Computed values

We ran LDA on r²SCAN geometries on slip by 1/6[-1-12] on the (111) plane in cubic ScN [Fm-3m] (remark: not checked against measurements) and found that its γ_usf with in-plane atomic positions held fixed and relaxation along the plane normal is 2177 mJ/m² and its generalized stacking fault energy (GSFE) at the end of the slip path, relaxed only normal to the fault plane is 2174 mJ/m².
We ran r²SCAN-D4//ωB97X-D3(BJ) on the gas-phase electron-impact dissociative ionization e + GeH2F2 → GeH2F⁺ + F + 2e (remark: not checked against measurements) and found that its thermodynamic energy threshold E_thr at 0 K is 13.83 eV.
When Cl substituting for Cu at the (211) twin boundary in θ-CuAl2 (Cu-site substitution, d = 1.4 Å from the GB plane, GB area per solute 0.74 nm²) is calculated with r2SCAN (remark: not checked against measurements; the solute relaxes over 1 Å off that site), the solute segregation energy, referenced to a substitutional site in bulk CuAl2 (negative values favour segregation) is -0.45 eV.
When a Mg dopant on a Zr site in monoclinic ZrO2 [P21/c] (charge state 0) is calculated with r2SCAN (remark: such values missed their lab check, which had only other elements), the Zr 3d binding energy shift relative to defect-free bulk in the initial-state approximation (single atom 3.2 Å from the defect centre) is -0.14 eV, the initial-state Zr 3d ΔBE referenced to the defect-free host (1 atom, distance to defect center 3.4 Å, algebraic minimum over 2 nonequivalent sites at that distance) is -0.07 eV, the initial-state Zr 3d core-level binding energy shift relative to the pristine crystal for an atom 3.4 Å from the defect center (higher value of 2 inequivalent site types at that distance) is 0.07 eV, the initial-state Zr 3d ΔBE referenced to the defect-free host (1 atom, distance to defect center 3.5 Å, algebraic minimum over 2 nonequivalent sites at that distance) is -0.03 eV, the initial-state Zr 3d core-level binding energy shift relative to the pristine crystal for an atom 3.5 Å from the defect center (higher value of 2 inequivalent site types at that distance) is 0.07 eV and the Zr 3d binding energy shift relative to defect-free bulk in the initial-state approximation (single atom 3.6 Å from the defect centre) is 0.16 eV.
We ran r²SCAN+rVV10 on AlMe2(OiPr) adsorbed on hydroxylated anatase TiO2(001), with 4.7 terminal OH per nm² (non-dissociative adsorption, θ = 0.78 nm⁻²) (remark: the real surface's reconstruction is left out) and found that its surface deformation energy is 1.12 eV, its deformation energy of the adsorbate is 0.81 eV, its interaction energy of the strained adsorbate and surface in the distortion/interaction analysis is -4.28 eV and its ΔEc,nl on adsorption (nonlocal dispersion term) is -0.56 eV.
We ran r²SCAN with HSE06 band edges + a polaron self-interaction correction on an Al dopant on an In site in cubic In2O3 (Wyckoff 8a site, 6-fold coordinated by O, mean neighbour distance 2.18 Å) (remark: a charge may not be stable; such peaks were too low in GaN) and found that its PL peak position for radiative electron capture by the +1 charge state is 1.26 eV.
We ran r²SCAN+rVV10 on one Kr atom in amorphous SiBCN network in which 8% of the atoms are hydrogen (simulation cell Si28B24N54C8H10) (at one cell's bottleneck, in a ring of 4 Si, 3 B and 7 N atoms, centred 1.6 Å from the nearest atom of the undisturbed glass, closest contact Kr to B 2.17 Å, at the transition state) (remark: the glass is a bond-switching model) and found that its net atomic charge on Kr (Bader) is 0.00 e, its maximum displacement magnitude among the glass matrix atoms is 1.09 Å and its strain energy E_strain of the host glass is 2.05 eV.
When the gas-phase reaction Rh(iPr-amd)(CO)2 → Rh(iPr-amd)(CO) + CO (iPr-amd: N,N'-diisopropylacetamidinato) is calculated with CCSD(T)//PBE0-D3(BJ) (remark: not checked against measurements), the bond dissociation enthalpy at 298 K is 216.6 kJ/mol.
When C2H6 adsorbed on Si(100)-(2×1), with one OH and one H on each dimer, and every OH on the same side of the row (coverage 0.85 per nm², intact) is calculated with HSE06-D3//r²SCAN+rVV10 (remark: not checked against measurements), the electronic adsorption energy ΔE_ads, exothermic negative is -0.22 eV.
When the reaction Ge2H6(g) → GeH3* + GeH3* (dissociative adsorption; GeH3 goes to the Si atom and GeH3 to the C atom) at the two atoms of one dimer (bare Si and bare C) on H-terminated Si(001)-(2×1) except at the reaction site (2.36 nm² simulation cell) is calculated with transition-state theory on RPBE//r²SCAN+rVV10 (remark: r2SCAN+rVV10 missed its lab check on barriers), the log10 of the number of barrier crossings per second per free site from the gas at 1 Torr, 400 °C is -5.6, the log10 of the number of barrier crossings per second per free site from the gas at 1 Torr, 600 °C is -3.9, the log10 of the number of barrier crossings per second per free site from the gas at 1 Torr, 800 °C is -2.8 and the log10 of the number of barrier crossings per second per free site from the gas at 1 Torr, 1000 °C is -1.9.
When a free-standing 0.71 nm thick (100) film of CoAl [Pm-3m] (5 atomic layers, both faces Al-terminated, 300 K, current along [010]) is calculated with PBEsol (remark: not checked against measurements), the G_ball/W (ΔEF = -0.2 eV) is 6.77 G₀/nm, the G_ball/W (ΔEF = -0.1 eV) is 7.50 G₀/nm, the G_ball/W (ΔEF = +0.1 eV) is 8.33 G₀/nm and the G_ball/W (ΔEF = +0.2 eV) is 9.41 G₀/nm.
We ran RPBE on fluorite CoSi2 Σ11 (113)[1-10] STGB containing Sn substituted for Co (segregant areal density 1.07 nm^-2) (remark: not checked against measurements) and found that its minimum E_seg with respect to an equivalent bulk CoSi2 site (negative if bound) is -0.95 eV.
When the gas-phase dissociative electron attachment e⁻ + CoMe(CO) → Co(CO)⁻ + CH3 is calculated with PBE0-D3(BJ)//ωB97X-D3(BJ) (remark: not checked against measurements), the thermodynamic energy threshold E_thr at 0 K is 1.99 eV.
We ran RPBE//r²SCAN+rVV10 on the reaction NH2(surface) + HCl(g) → Cl(surface) + NH3(g) on AlN(0001), with NH2 on three in four of the top Al atoms and NH3 on the rest, after replacing 1.0 NH2 per nm² by Cl (1.00 nm² cell) (remark: not checked against measurements; the polar slab has an unscreened field) and found that its mean differential reaction energy over the range from zero to this coverage is -1.06 eV.
We ran B2GP-PLYP-D3(BJ)//ωB97X-D3(BJ) on gaseous CoMe(CO)4 (name: tetracarbonyl(methyl)cobalt) (remark: not checked against measurements; spin-contaminated) and found that its vertical detachment energy (VDE) of the structurally rearranged anion is 1.95 eV.
When an O atom (bonded to 4 Zn; 3.00 Å from the defect) at an O vacancy holding one H (charge +1; as H on metal; the missing O was bonded to 1 In and 3 Zn; nearest metals Zn at 1.6 Å, Zn at 2.3 Å, In at 2.3 Å, Zn at 2.9 Å and Zn at 3.6 Å) in amorphous In-Zn mixed oxide with a molar In-to-Zn ratio of 1:2 is calculated with LAK on r²SCAN geometries (remark: such values missed their lab check; a learned potential made the glass; includes a lasting rearrangement of the glass), the NQCC C_Q for ¹⁷O is 2.28 MHz.